1. reaction MoO2(acac)2(g) + 6 SiH(CH3)3(g) → Mo(s) + 6 Si(CH3)3(OH)(g) + 5/2 CHCCCH(g) + 9/2 H2(g), acac: acetylacetonate: r2SCAN+rVV10//rev-vdW-DF2 (remark: this method missed its lab check, putting depositions too far uphill) electronic reaction energy 7.17 eV, reaction free energy with each gas at 1 bar (200 °C) 1.86 eV, reaction free energy with each gas at 1 bar (300 °C) 0.91 eV, reaction free energy with each gas at 1 bar (400 °C) -0.07 eV